Calculated properties

| Formula | System | Theory | Remark | E_ads (negative if bound) [eV] | Adsorption energy relative to that on the clean surface (positive = destabilized) [eV] |
|---|---|---|---|---|---|
| H2O* on PF3-precovered Ru(0001), 2.9 PF3 nm⁻² | slab cell with a surface area of 1.02 nm² | r2SCAN+rVV10//rev-vdW-DF2 | the same calculation in rev-vdW-DF2 missed its lab check on clean surfaces | -0.86 | -0.12 |